First-principles data

According to MACE-MPA-0 (machine-learned potential), CsCdTlCl6 in P312 has a volume of 37.3 Å^3/atom.

At the HSE12 level, Al₃Co₂Ir in P4/mmm, tetragonal shows a density of states within about 0.4 eV of the Fermi energy of 0.290 states/eV per atom, a near-EF spin polarization of -31.27 % and a largest atomic spin magnetic moment of 1.235 μB.

According to AM05, MnRu3Ir2 in P2/m has a density of states within about 0.4 eV of the Fermi energy of 1.029 states/eV per atom, a near-EF spin polarization of 2.31 % and a largest atomic spin magnetic moment of 1.692 μB.

At the GGA-PBEsol level, a (11-20)-oriented Co₃NiPt₂Si₃ surface in P3m1, trigonal (film thickness 5.7 Å) shows an E_surf of 2.09 J/m².